Calculated properties

Nd7ThB48 in P4/mmm by DFT (r2SCAN) (remark: 4f moments left out) → magnetic moment 0.00 μB per atom
AgGaAlP5 in I-4 by DFT (r2SCAN) → magnetic moment 0.00 μB per atom
Cu5V2O10 in P21/c by r2SCAN+U → magnetic moment 0.00 μB per atom
Mn3PtO6 in Cmmm by r2SCAN+U → magnetic moment 1.11 μB per atom